Calculated properties

4H-silicon carbide, B substitutional on C next to O at an interstitial site, 4H polytype, charge 0, spin 1/2, on the hexagonal site of C, about Cs symmetry, nucleus: Si with 1 O at 1.63 Å and 3 C at 1.85 Å, 2.68 Å from the atom with the most spin by DD-PBE0 on HSE06 geometries (remark: this charge is never the stable one; the isotropic part lacks core polarization) → ²⁹Si isotropic hyperfine coupling constant -58.9 MHz, b(²⁹Si) (A∥ = a + 2b) -5.04 MHz
diamond cubic silicon in Fd-3m, cubic, vacancy next to Li at an interstitial site, charge +1, spin 1, about Cs symmetry, nucleus: Si with 3 Si at 2.32 to 2.36 Å and 1 Li at 2.54 Å, 4.26 Å from the atom with the most spin by r2SCAN on HSE06 geometries (remark: the isotropic part lacks core polarization) → ²⁹Si isotropic hyperfine coupling constant -59.9 MHz, b(²⁹Si) (A∥ = a + 2b) -20.5 MHz
β-silicon nitride, missing N atom next to H at an interstitial site, charge -3, spin 1/2, on the N site with 3 Si at a mean 1.74 Å, about Cs symmetry, nucleus: Si with 1 H at 1.57 Å, 3 N at 1.96 to 2.06 Å and 2 Si at 2.38 Å, with the most spin by PBEsol on HSE06 geometries (remark: the isotropic part lacks core polarization) → ²⁹Si isotropic hyperfine coupling constant -785 MHz, b(²⁹Si) (A∥ = a + 2b) -7.36 MHz
alpha-quartz silica, Ag at an interstitial site, charge 0, spin 1/2, about C2 symmetry, nucleus: Si with 4 O at 1.63 to 1.71 Å and 1 Ag at 2.46 Å, 2.46 Å from the atom with the most spin by HSE06 (remark: this charge is never the stable one; the isotropic part lacks core polarization) → ²⁹Si isotropic hyperfine coupling constant -212 MHz, b(²⁹Si) (A∥ = a + 2b) -15.4 MHz
zincblende Si0.5Ge0.5 in F-43m, cubic, missing Ge atom next to F at an interstitial site, an ordered alloy, charge -1, spin 1, about Cs symmetry, nucleus: Si with 4 Ge at 2.40 to 2.42 Å, 2.42 Å from the atom with the most spin, mean of 2 alike, the lower in isotropic coupling's size of 2 such by DD-PBE0 on HSE06 geometries (remark: the isotropic part lacks core polarization) → ²⁹Si isotropic hyperfine coupling constant -9.90 MHz, b(²⁹Si) (A∥ = a + 2b) -2.56 MHz
sinoite (disilicon dinitride oxide), Al substitutional on Si next to a missing N atom, charge -1, spin 1/2, about C1 symmetry, nucleus: Si with 1 O at 1.65 Å and 2 N at 1.74 to 1.76 Å, with the most spin by r2SCAN on HSE06 geometries (remark: the isotropic part lacks core polarization) → ²⁹Si isotropic hyperfine coupling constant -722 MHz, b(²⁹Si) (A∥ = a + 2b) -37.0 MHz